Simulation summary

CuZnVO4 (#146) was studied in r2SCAN+U, where its Young's modulus equals 55 GPa.
Within r2SCAN meta-GGA, KBa11Ru3OsH24O3F (#6) is found to have a Young's modulus of 69 GPa.
KNaRuOsO6 (#148) was studied in r2SCAN+rVV10, where its Young's modulus equals 93 GPa.
Within r2SCAN+rVV10, CsAg3Hg2SnAs4Te2Se10 (#5) is found to have a Young's modulus of 23 GPa.